Calculated properties

Task: estimate the PBE+U result for monoclinic Na2Mn3Te3O16 in #5.
Answer: magnetic moment 0.38 μB/atom

Task: estimate the DFT-LDA result for monoclinic Ti4CN3 in #12.
Answer: DOS within ~0.2 eV of E_F 0.351 states/eV per atom

Task: estimate the HSE06 hybrid DFT result for orthorhombic HfTi2VO8 in #47 (+1.8% shear strain between [010] and [001]).
Answer: magnetic moment 0.08 μB/atom

Task: estimate the r²SCAN+rVV10 result for α-Bi2Pd in C2/m (started as C2/m).
Answer: DOS within ~0.2 eV of E_F 0.346 states/eV per atom

Q: What does SCAN give for B2 TiRh in #221?
A: The calculated band gap is 0.00 eV.
Experimentally, TiRh (phase not stated) has a band gap of 0 eV (a metal, no gap).

Q: What does DFT (PBE) give for tetragonal CdCoO2 in #115 (+0.5% uniaxial strain along [110])?
A: The magnetic moment is 0.00 μB/atom.

Q: What does DFT (PBEsol) give for CdMnTe2 in Cm?
A: The volume is 31.4 A^3/atom.

Task: estimate the SevenNet-0 (machine-learned potential) result for rhombohedral InAlZnO4 in #160 (+1% biaxial strain in the (0001) plane).
Answer: volume 11.8 A^3/atom